Fr2K2OI2 (I4/mmm)
functional: DFT-r2SCAN
electron effective mass: 0.32 m_e

Pd4CuSi3 (P4/mmm)
functional: PET-MAD-S 1.6 (machine-learned potential)
elastic stiffness coefficient c44: 25.36 GPa
ν (Hill average): 0.430
longitudinal wave velocity of the polycrystalline aggregate: 4.654 km/s
isotropic aggregate V_S: 1.629 km/s
Debye temperature Θ_D from the average sound velocity: 230.5 K